Calculated properties

tetragonal ZrNbCN [P4/mmm, no. 123] by r²SCAN → density 7.46 g/cm3, formation energy with respect to competing phases 55 meV atom⁻¹, cohesive energy 7.36 eV per atom, DOS at EF 0.36 per eV per atom
orthorhombic K2PtAs2 [Cmcm, no. 63] by r²SCAN → density 4.98 g/cm3, formation energy with respect to competing phases 8 meV atom⁻¹